## HfSeTe (P3m1), +2% biaxial strain in the (0001) plane
rVV10 results
remark: without LO-TO splitting
highest Γ-point phonon frequency: 183 cm-1

## orthorhombic Sr3Ga2SnGe (Imm2, #44)
PET-OMAD-S (machine-learned potential) results
remark: without LO-TO splitting
highest Γ-point phonon frequency: 249 cm-1

## cubic Cd7Sn (Fm-3m, #225)
GGA-PBEsol results
remark: without LO-TO splitting
highest Γ-point phonon frequency: 135 cm-1

## CuZnGe (F-43m)
GGA-PBEsol results
remark: without LO-TO splitting
highest Γ-point phonon frequency: 210 cm-1